DFT results

compound & system & theory & remark & result \\
\hline
reactant complex of the gas-phase silylation Cu(dmap)2 + SiHCl3 → Cu(SiCl3)(dmap) + Hdmap & doublet; Hdmap: 1-dimethylamino-2-propanol, dmap: 1-dimethylamino-2-propoxide & ωB97X-D3(BJ) & - & relative entropy at 298 K and 1 bar (vs. separated reactants) -169.5 J/(mol K); total Hirshfeld charge of the reactant 1 fragment 0.01 e; spin density summed over the first reactant's atoms 1.00 \\
WCl$_{4}$···SiCl(OSiH$_{3}$)$_{3}$ product complex formed from WCl$_{5}$ and Si(OSiH$_{3}$)$_{3}$ in the gas phase & triplet; second reactant: a molecular model of an E′ centre, which is a threefold Si with an unpaired electron; surface modeled: silica & ωB97X-D3(BJ) & - & relative entropy at 298 K and 1 bar (vs. separated reactants) -200.2 J/(mol K); total Hirshfeld charge of the reactant 1 fragment -0.11 e; spin density summed over the first reactant's atoms 1.98 \\
reactant complex of the gas-phase protolysis Pt(MeCp)(CH3)Cl2 + HCl → Pt(MeCp)Cl3 + CH4 & singlet & ωB97X-D3(BJ) & - & relative entropy at 298 K and 1 bar (vs. separated reactants) -134.4 J/(mol K); total Hirshfeld charge of the reactant 1 fragment 0.08 e \\
product complex of the gas-phase oxygen transfer Ir(hfac)(CO)2 + N2O → IrO(hfac)(CO)2 + N2 & singlet; hfac: hexafluoroacetylacetonate & ωB97X-D3(BJ) & spin-contaminated & relative entropy at 298 K and 1 bar (vs. separated reactants) -101.7 J/(mol K); total Hirshfeld charge of the reactant 1 fragment 0.34 e; magnitude of the net spin population on the first reactant's atoms 0.54 \\
reactant complex (RC) for the insertion reaction SiH(CH$_{3}$)$_{3}$ + SiHCl → CH$_{3}$SiH(CH$_{3}$)SiHClCH$_{3}$ in the gas phase & singlet & ωB97X-D3(BJ) & - & relative entropy at 298 K and 1 bar (vs. separated reactants) -145.0 J/(mol K); d(H–Si) of the additional bond between the reactants 1.73 Å; Mayer bond order (MBO) of the additional H–Si bond linking the reactants 0.36; total Hirshfeld charge of the reactant 1 fragment 0.19 e \\
reactant complex of the gas-phase protolysis NiCp2 + CH3C(O)OH → Ni(CH3C(O)O)Cp + CpH & triplet & ωB97X-D3(BJ) & - & relative entropy at 298 K and 1 bar (vs. separated reactants) -139.7 J/(mol K); total Hirshfeld charge of the reactant 1 fragment 0.01 e; spin density summed over the first reactant's atoms 2.00 \\
entrance-channel complex of the gas-phase RhCl₃ + SiH₂Cl₂ → RhHCl₂ + SiHCl₃ exchange reaction & calculated as a singlet & ωB97X-D3(BJ) & a ground state's spin is unsure & relative entropy at 298 K and 1 bar (vs. separated reactants) -171.1 J/(mol K) \\
pre-reaction adduct for gas-phase formation of MoO$_{2}$(NH$_{2}$)Br and SiBr(NH$_{2}$)$_{3}$ from MoO$_{2}$Br$_{2}$ and Si(NH$_{2}$)$_{4}$ & singlet; second reactant: a molecular model of an amino group; surface modeled: silicon nitride & ωB97X-D3(BJ) & - & relative entropy at 298 K and 1 bar (vs. separated reactants) -186.5 J/(mol K); d(Mo–N) of the additional bond between the reactants 2.39 Å; Mayer bond order (MBO) of the additional Mo–N bond linking the reactants 0.34; total Hirshfeld charge of the reactant 1 fragment -0.29 e \\